Computed values

clean Mo(110) compared with amorphous SiO2 with an OH density of 4.1 nm⁻², initial uptake of Mo(C6H6)2 after the inhibitor (dimethylamino)trimethylsilane (100 Pa; a layer with a one-molecule gap in each cell wherever it stays), at 10 Pa precursor
functional: transition-state theory on rev-vdW-DF2//r2SCAN+rVV10 (no better than guessing on published processes)
remark: this method missed its lab check on sticking probabilities; first steps on ideal surfaces, not a film's selectivity; one patch of a glass that a learned potential made; the slab has a lower form; this approach missed its lab check on selectivity; uptake on Mo(110) may be too high; uptake on SiO2 is rough
log10[uptake rate on Mo(110) / uptake rate on SiO2] at 150 °C: 23.1